Simulation summary

The silicon-fluorine pair (Si_Y–F_O) in cubic Y2O3 (space group Ia-3) (charge +2, C1 symmetry, local vibrational mode: the highest of 4, mainly a stretch of O-Si) was studied in RPBE at r2SCAN's lattice (remark: its lab check passed, but had no case like this), where its vibrational frequency in the harmonic approximation equals 772 1/cm.
Within r2SCAN+rVV10, a surface Si atom (bonded to O and 2 C, and to O of the adsorbate; 1.7 Å below the adsorbate-free surface's top heavy atom) beside reacted butanal (turned into C5H11O (with CH3 from the slab, on Si)) on amorphous SiO2 with 2.1 OSiMe3 and 2.1 OH per nm² (coverage 0.69 per nm²) (remark: one small patch, and a learned potential made the glass; the surface is metastable, as it has a lower form; other products may be lower) is found to have an interatomic distance between bonded Si and O atoms of 1.65 angstrom, a d_min(Si–C) of 1.85 angstrom, a longest Si–C bond of 1.86 angstrom and a length of the Si-O bond to the adsorbed species of 1.64 angstrom.
Within PBEsol on HSE06 geometries, a defect pair of a hydrogen interstitial and silicon-site vanadium in 4H-SiC (4H polytype, charge +1, spin 1/2, on the quasi-cubic site of Si, about C1 symmetry, nucleus: C with 3 Si at 1.87 to 1.88 Å and 1 V at 1.92 Å, 1.92 Å from the atom with the most spin) is found to have an isotropic ¹³C hyperfine coupling constant of -10.2 MHz, a ¹³C anisotropic hyperfine parameter b (A∥ = a + 2b) of 1.84 MHz and a Voronoi atomic spin population ρ of 0.004 electrons.
a vacant O site near the amorphous Al2O3/monolayer WSe2 interface (5.8 Å into the amorphous Al2O3 from interface 1, total charge +1, reaction: H in the O vacancy → the vacancy + H on a nearby anion) was studied in r2SCAN+rVV10 + transition-state theory with a kT/h prefactor (remark: one path at one site in one model; not checked against measurements), where its lg(kf/s⁻¹), ZPE-corrected, at 125 °C equals -22.8 and its lg(kf/s⁻¹), ZPE-corrected, at 400 °C equals -8.0.
CdSe (space group F-43m) (in shear on (111) along [1-10], other stresses relaxed) was studied in DFT-r2SCAN, where its volumetric strain at a shear strain of 38.5% equals -7.6 %.
a single Co impurity atom in glassy SiOₓ with x = 1.75 (charge +1, Fermi level at mid-gap, mean over cells' lowest sites) was studied in DFT-r2SCAN (remark: not checked against measurements; the glass is a bond-switching model), where its dissolution energy relative to bulk Co equals 3.14 eV and its solution energy (atomic Co reference) equals -1.48 eV.
Within LAK on r2SCAN geometries, an O atom (bonded to 1 In and 2 Zn; 3.41 Å from the defect) at an O vacancy holding one H (charge +1; as H on metal; the missing O was bonded to 2 In and 2 Zn; nearest metals Zn at 2.0 Å, In at 2.1 Å, In at 2.1 Å, Ga at 3.7 Å and Ga at 3.7 Å) in amorphous oxide with a metal composition of In:Ga:Zn = 5:1:6 (remark: such values missed their lab check; a learned potential made the glass; includes a lasting rearrangement of the glass) is found to have a nuclear quadrupole coupling constant C_Q of ¹⁷O of 2.76 MHz.
the reaction Cu(hfac)(cod)* → Cu(hfac)* + cod* on Al-terminated θ-CuAl2(001) precovered with 3.8 CH3 per nm² (1.83 nm² cell, cod: 1,5-cyclooctadiene, hfac: hexafluoroacetylacetonate) was studied in r2SCAN+rVV10//rev-vdW-DF2 (remark: the same calculation in rev-vdW-DF2 missed its lab check on clean surfaces' barriers; the surface itself rearranges; a bond is so stretched that an adsorbate may be little more than its pieces; an adsorbed state may be short-lived; it may split as it lands; the saddle has no imaginary mode on a rigid slab; the search may have missed a lower arrangement of the layer; further bonds break past the saddle), where its reaction barrier measured from the adsorbed reactant equals 1.09 eV.
the complex between the products NbH3F2 and HF of the gas-phase NbH2F3 + H2 protolysis (singlet) was studied in PW6B95-D3(BJ)//ωB97X-D3(BJ) (remark: not checked against measurements), where its ΔH(298 K) relative to separated reactants equals 91.5 kJ/mol.
An O atom (bonded to 1 Ga at 1.82 Å and 2 Zn at 1.84 to 1.93 Å; 4.4 Å from the defect's centre; 1.3 Å into the amorphous InGa3Zn2O8 from the interface) at an O vacancy with added N (charge -1; 1.0 Å into the amorphous HfO2 from the interface) in a stack of amorphous InGa3Zn2O8 capped with amorphous HfO2 was studied in HSE06 ΔSCF (remark: atoms' shifts narrowly missed their lab check; one small model of the interface), where its O 1s binding energy shift with respect to the same atom without the defect equals -0.13 eV.
ZrO2, orthorhombic Pbca, antipolar, V_O site fraction 3.12%, uncompensated (clamped to the polar phase's (111) plane at -2% biaxial strain, in its own lowest orientation, Zr32O62 cell) was studied in DFT (LDA) (remark: not checked against measurements), where its ΔE vs. polar Pca21 film equals -23.2 meV per formula unit.
Within ωB97M-V/SMD//B3LYP-D4, the aqueous oxidation of the Si-H bond of Si(CH3)3-H (a cluster model of hydrogen-rich SiC or SiCO) by peracetic acid (3 further explicit waters, etchant at 1 mol/L, one-step oxidation) (remark: this method missed its lab check; B3LYP-D4 and ωB97M-V disagree, so the saddle may be misplaced; probably too high, as this functional overestimates saddles with a long O-O bond) is found to have a gas-phase electronic energy component of the Gibbs free energy of activation at 25 °C of 98.3 kJ/mol, a continuum solvation contribution to the Gibbs energy of activation at 25 °C of -11.0 kJ/mol, a zero-point component ΔE_ZPE of the Gibbs activation energy at 25 °C of -4.9 kJ/mol, a thermal enthalpy correction to ΔG‡ (excluding ZPE) at 25 °C of 3.4 kJ/mol and a contribution of the entropy of activation to ΔG‡ at 25 °C (−TΔS‡) of 42.3 kJ/mol.
An O atom (bonded to 2 H, and to Al of the surface; donating 2 H bonds to F) of intact adsorbed H2O on (0001)-oriented AlN with three-quarters of a monolayer of fluorine atoms, referenced to the topmost aluminum layer (coverage 1.00 per nm²) was studied in r2SCAN ΔSCF on r2SCAN+rVV10 geometries (remark: its lab check passed, but had no case like this; the slab has an unscreened polarization field; the slab's own field lowers the top's lines by roughly 0.55 eV against the substrate's; a bond of the surface opens), where its O 1s core ionization energy (relative to the vacuum level of the surface with no adsorbate, calibrated using one experimental peak) equals 540.54 eV.
An ordered monolayer of the alkyne C6H10 (R-C≡CH → RCC* + ½ H2, R = butyl) on pristine (111) facet of Ag (5.56 molecules per nm², 2 per cell) was studied in optB88-vdW on rev-vdW-DF2 geometries (remark: this kind of calculation missed its lab check; such changes were mostly too negative; noisy by about 0.05 eV), where its work function difference (coated minus uncoated) equals -1.70 eV.
Within r2SCAN+rVV10, Mg/Zr co-substituted wurtzite AlN with cation-site fractions of 16.7% Mg and 16.7% Zr ((0001) film at +3% biaxial strain, one quasi-random Al32Mg8Zr8N48 cell, uniform polarization reversal through the layered hexagonal structure) is found to have an average anion displacement relative to the cations of 0.895 angstrom and an effective charge of an anion over its travel of -3.08 e.
Within HSE06 on r2SCAN geometries, an O atom (bonded to 3 Ga; 3.26 Å from the defect) at interstitial H (charge -1; as a hydroxyl; nearest metals Ga at 2.4 Å, Ga at 2.5 Å, Ga at 2.8 Å, Ga at 3.0 Å and Ga at 3.0 Å) in Ga2O3 with an amorphous structure (remark: such values missed their lab check; a learned potential made the glass; metals trap two of the electrons; includes a lasting rearrangement of the glass) is found to have a nuclear quadrupole coupling constant C_Q of ¹⁷O of 5.10 MHz.